{"formula": "clean GaSb(110) slab", "case": "etch step (*Sb)2(*SbBr)GaBr → the surface without it + GaBr(g) (GaBr leaving; once the site has reacted with 1 Br2), 1.58 nm² surface cell", "xc": "r2SCAN+rVV10", "remark": "it's only for a move to another site; the saddle may be that of another motion", "Bader charge on the reacting Ga atom in the transition state [e]": 0.51}